Computed values

Q: What does HSE06 give for Pd₃Cs₂Se₄ (Fmmm)?
A: The minimum optical phonon frequency ω_min at the Γ point (imaginary modes negative) is 40.98 cm⁻¹.

Task: estimate the MACE-MPA-0 (machine-learned potential) result for ordered GaSb₀.₂As₀.₈ (I-4).
Answer: minimum optical phonon frequency ω_min at the Γ point (imaginary modes negative) 75.84 cm⁻¹

Q: What does HISS give for C40 vanadium disilicide?
A: The minimum optical phonon frequency ω_min at the Γ point (imaginary modes negative) is 170.8 cm⁻¹.

Task: estimate the PET-MAD-S 1.6 (machine-learned potential) result for potassium hexafluorotantalate (Fm-3m).
Answer: minimum optical phonon frequency ω_min at the Γ point (imaginary modes negative) 22.81 cm⁻¹

Task: estimate the r2SCAN result for PdNiGe (P4/nmm).
Answer: minimum optical phonon frequency ω_min at the Γ point (imaginary modes negative) 99.66 cm⁻¹

Q: What does PBEsol give for KBaV2O6 (Fm-3m)?
A: The minimum optical phonon frequency ω_min at the Γ point (imaginary modes negative) is -147.1 cm⁻¹.

Task: estimate the WC result for LaInS2 (R-3m).
Answer: minimum optical phonon frequency ω_min at the Γ point (imaginary modes negative) 57.32 cm⁻¹

Q: What does r2SCAN give for full-Heusler GaCo₂Ti?
A: The minimum optical phonon frequency ω_min at the Γ point (imaginary modes negative) is 227.7 cm⁻¹.